Simulation summary

Task: estimate the HSE06 result for a neutral Ru-on-Rh antisite (site 2 of 2) in Ru2Rh3CoAl6 in I4/mmm (24-atom cell, from the pure elements) (remark: doubtful: it includes the strain energy of another functional's geometry).
Answer: defect formation energy 0.90 eV

Task: estimate the HISS result for Au5Ag6Ga(001) in Immm, #71 (d_slab = 6.0 Å) (remark: doubtful).
Answer: density of states within about 0.2 eV of the Fermi level 0.286 states/eV per atom

Task: estimate the r²SCAN+SOC result for a H(i)⁰ center in PtAu3 in C2/m, #12 (32-atom cell, Pt-rich growth conditions) (remark: doubtful: it includes the strain energy of another functional's geometry).
Answer: defect formation energy 0.55 eV

Q: What does HSE06 give for CaYIr4 in F-43m, #216?
A: The density of states within about 0.4 eV of the Fermi level is 0.595 states/eV per atom.